DFT results

| crystal | case | method | remark | result |
|---|---|---|---|---|
| free-standing Hf0.5Zr0.5O2 slab (parent phase: polar orthorhombic Pca21, orientation: (010), cation layers: 4) | polar axis c, Hf and Zr in alternate planes, with 2 H2O taken up on each face per 27 Å² cell | PBEsol on r2SCAN+rVV10 geometries | the same calculation in r2SCAN+rVV10 missed its lab check | surface energy σ (mean of both faces, relative to the crystal and free H2O at 0 K) -0.2 J m⁻² |
| free-standing HfO2 slab (parent phase: polar orthorhombic Pca21, orientation: (111), cation layers: 10) | polar axis c, with 1 × (F⁻ added on the positive face and O replaced by F on the negative face) per 45 Å² cell | r2SCAN+rVV10 | not checked against measurements | surface energy σ (mean of both faces, relative to the crystal and free HF and H2O at 0 K) 1.1 J m⁻²; energy with respect to the bulk monoclinic (P21/c) phase and isolated HF and H2O molecules at 0 K 202.1 meV per cation; polymorph energy of the bulk from which the slab was cut, measured from the monoclinic (P21/c) bulk 44.8 meV per cation; ΔE per added surface charge pair vs. the bare slab (HF consumed, H2O released, ΔE < 0 is favorable) -4.690 eV; ΔE_vac (P+ surface minus P− surface) 0.98 eV; Δ(E_vac − E_VBM) relative to the bare film (bulk VBM, mean of the two faces) 0.21 eV |
| freestanding (110)-oriented film of rocksalt GaN (Fm-3m, 9 cation layers thick) | bare | r2SCAN on r2SCAN+rVV10 geometries | not checked against measurements; unsure, as the film's gap is nearly or fully closed in r2SCAN+rVV10; it may have no barrier to the lower form; only metastable | surface energy σ (mean of both faces) 2.1 J m⁻²; energy referenced to the bulk hexagonal wurtzite (P63mc) crystal 1289.0 meV per cation; absolute difference in E_vac between the top and bottom surfaces 0.01 eV |
| free-standing rutile (P42/mnm) GeO2(101) slab with 6 cation layers | 2×1 cell, with 5 HF taken up on each face per 46 Å² cell | one-shot HSE06 on r2SCAN+rVV10 orbitals and geometries | not checked against measurements | surface energy σ (mean of both faces, relative to the crystal and free HF at 0 K) -0.8 J m⁻²; ΔE vs. bulk rutile (P42/mnm) + free HF at 0 K -195.6 meV per cation; ΔE per adsorbed HF with respect to the clean film (negative when adsorption is favored) -1.396 eV |
| freestanding (10-10)-oriented α-Ga2O3 (corundum structure, R-3c) film 7 cation layers thick | indexed on a 5.0 × 5.0 × 13.4 Å cell, bare | r2SCAN on r2SCAN+rVV10 geometries | not checked against measurements; it may have no barrier to the lower form; only metastable | surface energy σ (mean of both faces) 1.7 J m⁻²; energy relative to the bulk β (C2/m) phase 550.5 meV per cation; absolute difference in E_vac between the top and bottom surfaces 0.00 eV |
| freestanding (110)-oriented film of rocksalt AlN (Fm-3m, 10 cation layers thick) | 2×2 cell, with 2 H2O taken up on each face per 46 Å² cell | PBEsol on r2SCAN+rVV10 geometries | the same calculation in r2SCAN+rVV10 missed its lab check | surface energy σ (mean of both faces, relative to the crystal and free H2O at 0 K) 0.4 J m⁻²; ΔE per adsorbed H2O with respect to the clean film (negative when adsorption is favored) -4.334 eV |
| free-standing rutile (P42/mnm) TiO2(101) slab with 6 cation layers | 2×1 cell, with 1 × (O replaced by 2 Cl) on each face per 50 Å² cell | r2SCAN on r2SCAN+rVV10 geometries | not checked against measurements | surface energy σ (mean of both faces, relative to the crystal and free HCl and H2O at 0 K) 0.8 J m⁻²; reaction energy ΔEr of the pristine film with HCl, releasing H2O, per O replaced by 2 Cl (negative if favourable) -1.440 eV; absolute difference in E_vac between the top and bottom surfaces 0.01 eV |